{"compound": "trigonal CaGaGeH", "space_group": "P3m1", "method": "LDA", "calculated band gap [eV]": 0.33}
{"compound": "monoclinic NbMo", "space_group": "P2/m", "method": "PBEsol", "shortest distance between two atoms [Å]": 2.649}
{"compound": "tetragonal Rb₂ClI", "space_group": "P4/mmm", "system": "(110) facet, 11.7 Å film", "method": "r²SCAN", "ionization potential [eV]": 5.45}
{"compound": "trigonal ScInGa₂O₆", "space_group": "P3̄m1", "method": "HSE06", "calculated widest gap near the Fermi level [eV]": 3.831, "calculated gap between filled and empty levels [eV]": 3.831}
{"compound": "rhombohedral CdZnS₂", "space_group": "R3m", "system": "(112̄0) facet, 4.0 Å film", "method": "PBEsol+D3(BJ)", "ionization potential [eV]": 6.13}
{"compound": "rhombohedral In₃GaAl₄O₁₂", "space_group": "R3", "method": "PBEsol", "remark": "doubtful: the cell and its end members may not have kept one structure", "energy of mixing from GaAlO3 and InAlO3 in the R3c structure [meV/atom]": 15.24}
{"compound": "CoSBr", "space_group": "Pmmn", "system": "sheet, 4 layers", "method": "vdW-DF-cx", "density of states within about 0.2 eV of the Fermi level [states/eV per atom]": 0.283}
{"compound": "trigonal CoCuSn₂", "space_group": "P3̄m1", "system": "(101̄0) facet, 10.3 Å film", "method": "PBE", "density of states within about 0.2 eV of the Fermi level [states/eV per atom]": 0.723}
{"compound": "hexagonal Ni₆GaSn", "space_group": "P6̄m2", "method": "PBE", "density of states within about 0.4 eV of the Fermi level [states/eV per atom]": 0.864}
{"compound": "alpha-WO₃", "space_group": "P4/ncc", "system": "(100) facet, 5.3 Å film", "method": "PET-MAD-S 1.6 (machine-learned potential)", "surface energy [J/m2]": 0.86}
{"compound": "corundum-type In₂O₃", "space_group": "R3̄c", "system": "(0001) facet, 7.4 Å film", "method": "r²SCAN", "surface energy [J/m2]": 1.29}
{"compound": "InGaAl2O6", "space_group": "Cm", "system": "neutral O vacancy (next to 2 Al, 1 Ga and 1 In), 30-atom cell, from the pure elements", "method": "PBE", "formation energy [eV]": 4.19}
{"compound": "monoclinic CoPtGeSi", "space_group": "P2₁", "system": "(001) facet, 11.0 Å film", "method": "revPBE", "remark": "doubtful: it includes the strain energy of another functional's geometry", "surface energy [J/m2]": 0.77}
{"compound": "ScGe2SbTe5", "space_group": "P3m1", "method": "HSE03", "calculated widest gap near the Fermi level [eV]": 0.589, "calculated gap between filled and empty levels [eV]": 0.589}
{"compound": "rhombohedral Co₆PdPtSi₈", "space_group": "R3", "method": "LDA", "density of states within about 0.4 eV of the Fermi level [states/eV per atom]": 0.364}
{"compound": "Janus SnSSe", "system": "2D slab, 4 layers", "method": "PBE+D3", "remark": "doubtful", "ionization potential [eV]": 5.42}